Simulation summary

alpha-Al2O3 in R-3c, C on Al's site next to Zn on Al's site, charge +1, spin 1/2, about C1 symmetry, nucleus: O with 4 Al at 1.87 to 2.02 Å, 2.53 Å from the atom with the most spin; r2SCAN on HSE06 geometries (remark: in a test radical the isotropic part was over 25% off the all-electron value); isotropic ¹⁷O hyperfine coupling a -15.8 MHz; axial ¹⁷O hyperfine coupling b (A∥ = a + 2b) -15.9 MHz
baddeleyite-type HfO2, Ta_Hf–Si_Hf center, charge 0, spin 1/2, about C1 symmetry, nucleus: O with 1 Si at 1.70 Å and 2 Hf at 2.13 Å, 1.7 Å from the atom with the most spin; PBEsol on HSE06 geometries; isotropic ¹⁷O hyperfine coupling a -25.7 MHz; axial ¹⁷O hyperfine coupling b (A∥ = a + 2b) -6.91 MHz; quadrupole coupling eQVzz/h of ¹⁷O 2.28 MHz; net spin on the atom (in its Voronoi cell) 0.043 electrons
β-Ga2O3 in C2/m, No. 12, Fe_Ga–Al_Ga center, charge +1, spin 2, on the Ga site with 6 O at a mean 2.00 Å and the Ga site with 6 O at a mean 2.00 Å, about C1 symmetry, nucleus: O with 1 Fe at 1.86 Å and 2 Ga at 1.88 to 1.89 Å, 1.86 Å from the atom with the most spin; DD-PBE0 on HSE06 geometries (remark: the ground state is unsure); isotropic ¹⁷O hyperfine coupling a -6.38 MHz; axial ¹⁷O hyperfine coupling b (A∥ = a + 2b) -2.90 MHz; quadrupole coupling eQVzz/h of ¹⁷O 6.81 MHz; net spin on the atom (in its Voronoi cell) 0.042 electrons
monoclinic ZrO2 in P21/c, Cl on O's site next to Nb on Zr's site, charge +1, spin 1/2, on the O site with 3 Zr at a mean 2.09 Å, about C1 symmetry, nucleus: O with 1 Nb at 2.03 Å and 3 Zr at 2.16 to 2.29 Å, 2.03 Å from the atom with the most spin; DD-PBE0 on HSE06 geometries; isotropic ¹⁷O hyperfine coupling a -1.26 MHz; axial ¹⁷O hyperfine coupling b (A∥ = a + 2b) -8.09 MHz; quadrupole coupling eQVzz/h of ¹⁷O -1.01 MHz; net spin on the atom (in its Voronoi cell) 0.057 electrons
alpha-quartz SiO2, P_Si–Ga_Si center, charge +1, spin 1/2, about C1 symmetry, nucleus: O with 2 Si at 1.59 to 1.64 Å, 2.59 Å from the atom with the most spin; HSE06 (remark: HSE06, which gave the structure, may spread the hole too far); isotropic ¹⁷O hyperfine coupling a -1.34 MHz; axial ¹⁷O hyperfine coupling b (A∥ = a + 2b) -6.88 MHz; quadrupole coupling eQVzz/h of ¹⁷O -5.13 MHz; field-gradient asymmetry η 0.24; net spin on the atom (in its Voronoi cell) 0.035 electrons; net s spin on the atom (in its PAW sphere) 0.001 electrons
HfSiO4 in I41/amd, No. 141, V_O–Ti_Hf center, charge -1, spin 1/2, about Cs symmetry, nucleus: O with 1 Si at 1.62 Å, 1 Hf at 2.09 Å and 1 Ti at 2.24 Å, 2.24 Å from the atom with the most spin, mean of 2 alike; HSE06; isotropic ¹⁷O hyperfine coupling a 1.66 MHz; axial ¹⁷O hyperfine coupling b (A∥ = a + 2b) -0.71 MHz; quadrupole coupling eQVzz/h of ¹⁷O -2.78 MHz; field-gradient asymmetry η 0.84; net spin on the atom (in its Voronoi cell) 0.001 electrons; net p spin on the atom (in its PAW sphere) -0.003 electrons
hafnium zirconium oxide HfZrO4 in Pc, No. 7, Ta_Hf–La_Zr center, polar orthorhombic phase, Hf and Zr in alternate (001) planes, charge -1, spin 1/2, about C1 symmetry, nucleus: O with 1 Hf at 2.07 Å, 2 Zr at 2.19 to 2.20 Å and 1 Ta at 2.30 Å, 2.3 Å from the atom with the most spin; r2SCAN on HSE06 geometries (remark: in a test radical the isotropic part was over 25% off the all-electron value); isotropic ¹⁷O hyperfine coupling a -2.93 MHz; axial ¹⁷O hyperfine coupling b (A∥ = a + 2b) -3.18 MHz
tetragonal SrTiO3 in I4/mcm, Mg on Ti's site next to interstitial H, charge 0, spin 1/2, about C1 symmetry, nucleus: O with 2 Ti at 1.92 to 2.05 Å and 2 Sr at 2.66 to 2.69 Å, 2.55 Å from the atom with the most spin; r2SCAN on HSE06 geometries (remark: this charge is never the stable one; some of the distortion may be the host's own; in a test radical the isotropic part was over 25% off the all-electron value); isotropic ¹⁷O hyperfine coupling a -26.0 MHz; axial ¹⁷O hyperfine coupling b (A∥ = a + 2b) -25.3 MHz
bixbyite In2O3 in Ia-3, Ir on In's site, charge +3, spin 3/2, on the In site with 6 O at a mean 2.18 Å, about S6 symmetry, nucleus: O with 4 In at 2.09 to 2.29 Å, 4.02 Å from the atom with the most spin, mean of 6 alike; DD-PBE0 on HSE06 geometries; isotropic ¹⁷O hyperfine coupling a -2.43 MHz; axial ¹⁷O hyperfine coupling b (A∥ = a + 2b) -1.23 MHz; quadrupole coupling eQVzz/h of ¹⁷O -1.77 MHz; net spin on the atom (in its Voronoi cell) 0.036 electrons
magnesium oxide MgO, Na_Mg–N_O center, charge +3, spin 1/2, about C1 symmetry, nucleus: O with 6 Mg at 1.88 to 2.21 Å, 3.13 Å from the atom with the most spin; DD-PBE0 on HSE06 geometries; isotropic ¹⁷O hyperfine coupling a -0.99 MHz; axial ¹⁷O hyperfine coupling b (A∥ = a + 2b) -0.91 MHz; quadrupole coupling eQVzz/h of ¹⁷O 0.77 MHz; net spin on the atom (in its Voronoi cell) 0.003 electrons